First-principles data

Pd₂Pt (space group I4/mmm, No. 139) by PET-OMat-S (machine-learned potential) → volume 15 Å³ per atom
B2 PdMn (space group Pm-3m, No. 221) by LDA (VWN) (remark: not the ground state; doubtful) → mean Fermi velocity 4.621 10⁵ m/s